{"compound": "fluorinated monoclinic HfO2(-111), with 18.3 F per nm²", "system": "one impact of a neutral 25 eV F atom, incident along the normal, aimed at a point 0.1 Å from the highest Hf atom, on a line that passes 0.54 Å from F 1.8 Å above the top and 0.10 Å from Hf at the top, slab at 0 K", "method": "r²SCAN molecular dynamics", "remark": "not checked against measurements; one trajectory, not a mean", "relaxed depth of the remaining F relative to the host's highest atom, positive below [Å]": -1.5, "number of slab bonds broken and not re-formed between the remaining atoms after relaxation": 1, "number of bonds formed in the slab between the remaining atoms after relaxation": 1}